W(110) (clean surface), H2O adsorbed on a full inhibitor layer of CF3COOH (bound by CF3COOH → C2OF3* + O* + ½ H2; 3.4 per nm²), 1.48 nm² cell
functional: rev-vdW-DF2//r2SCAN+rVV10
remark: r2SCAN+rVV10 missed its lab check on layers' densities and losses
adsorption energy for molecular (undissociated) adsorption, negative if favorable: -0.78 eV

clean TiN (100) facet, RuO4 adsorbed on a full inhibitor layer of acetic acid (bound by AcOH → C2H3O2* + ½ H2; 5.6 per nm²), less one molecule per cell,, 1.78 nm² cell
functional: r2SCAN+rVV10
remark: not checked against measurements; its electronic state is in doubt
adsorption energy for molecular (undissociated) adsorption, negative if favorable: -5.23 eV

hydroxylated monoclinic HfO2(-111), with 2.3 terminal OH and 2.3 bridging OH per nm², bis(cyclopentadienyl)ruthenium adsorbed, 1.31 nm² cell
functional: rev-vdW-DF2//r2SCAN+rVV10
remark: not checked against measurements; the reference surface relaxed to a lower form
adsorption energy for molecular (undissociated) adsorption, negative if favorable: -0.65 eV

hydroxylated h-La<sub>2</sub>O<sub>3</sub>(0001) with 10.0 OH nm⁻², MoCl5 adsorbed on a full inhibitor layer of butanethiol (bound by BuSH + OH* → C4H9S* + H2O; 5.8 per nm²), less one molecule per cell,, 1.20 nm² cell
functional: r2SCAN+rVV10
remark: not checked against measurements; the slab has a lower form; the surface has many forms, and lower ones may exist
adsorption energy for molecular (undissociated) adsorption, negative if favorable: -0.84 eV

β-Mo<sub>2</sub>N-type W<sub>2</sub>N(001), tetragonal, bare, tetrakis(dimethylamido)hafnium adsorbed, 1.46 nm² cell
functional: rev-vdW-DF2//r2SCAN+rVV10
remark: not checked against measurements; its electronic state is in doubt; the slab has a lower form
adsorption energy for molecular (undissociated) adsorption, negative if favorable: -4.08 eV

alpha-cristobalite SiO<sub>2</sub>(101) with 4.9 surface NH<sub>2</sub> sites/nm², tricarbonyl(trimethylenemethane)ruthenium adsorbed, 1.63 nm² cell
functional: rev-vdW-DF2//r2SCAN+rVV10
remark: not checked against measurements; the slab has a lower form; the surface is metastable, as it has a lower form
adsorption energy for molecular (undissociated) adsorption, negative if favorable: -0.47 eV

bare Ru(0001), RuO4 adsorbed on a full inhibitor layer of ethanol (bound by EtOH → C2H5O* + ½ H2; 5.7 per nm²), 1.57 nm² cell
functional: optB88-vdW//r2SCAN+rVV10
remark: not checked against measurements; the adsorbed precursor is ionized, so this holds only at about one per cell
adsorption energy for molecular (undissociated) adsorption, negative if favorable: -1.11 eV

H-terminated Ge(100)-(2×1), one H per surface dimer atom, HfCl4 adsorbed, 1.28 nm² cell
functional: ωB97M-V//r2SCAN+rVV10
remark: not checked against measurements
adsorption energy for molecular (undissociated) adsorption, negative if favorable: -0.67 eV

clean (010) surface of orthorhombic NiSi (Pnma, b < a and b < c), MoF6 adsorbed, 1.13 nm² cell
functional: r2SCAN+rVV10
remark: not checked against measurements; a lower, reacted state exists; the adsorbed molecule has a nearly broken bond; the slab has a lower form
adsorption energy for molecular (undissociated) adsorption, negative if favorable: -3.54 eV

Cl-terminated Si(100)-(2×1), one Cl per surface dimer atom, MoOCl4 adsorbed, 1.18 nm² cell
functional: optB88-vdW//r2SCAN+rVV10
remark: not checked against measurements
adsorption energy for molecular (undissociated) adsorption, negative if favorable: -0.58 eV

bare cubic TaN(100), distorted, (ethylcyclopentadienyl)(pyrrolyl)ruthenium adsorbed, 1.54 nm² cell
functional: optB88-vdW//r2SCAN+rVV10
remark: not checked against measurements; a structure isn't fully relaxed; its electronic state is in doubt; the adsorbed molecule has a nearly broken bond; the ideal slab's distortion is peculiar to this cell
adsorption energy for molecular (undissociated) adsorption, negative if favorable: -3.16 eV

Cu(111) (clean surface), dimethylbis(methylcyclopentadienyl)hafnium adsorbed, 1.48 nm² cell
functional: optB88-vdW//r2SCAN+rVV10
remark: not checked against measurements
adsorption energy for molecular (undissociated) adsorption, negative if favorable: -1.02 eV